r2SCAN meta-GGA predicts that InZr2TiN5 (space group Pmn21) has a mass density of 6.02 g/cm³, a signed distance to the hull of all other phases (positive above) of 107 meV/atom and a cohesive energy per atom of 6.01 eV per atom.
r2SCAN+U gives CoPdO4 (space group P2/c) a mass density of 6.74 g/cm³ and a density of states at the Fermi energy of 0.453 per eV per atom.
r2SCAN+rVV10 predicts that LaZnSiSb (space group P-4m2) has a mass density of 6.22 g/cm³, a signed distance to the hull of all other phases (positive above) of 86 meV/atom, a cohesive energy per atom of 4.07 eV per atom and a density of states at the Fermi energy of 0.23 per eV per atom.
r2SCAN meta-GGA gives RuInSn2 (space group I4/mmm) (spin-unpolarized) a mass density of 8.21 g/cm³, a cohesive energy per atom of 3.87 eV per atom and a density of states at the Fermi energy of 0.401 per eV per atom.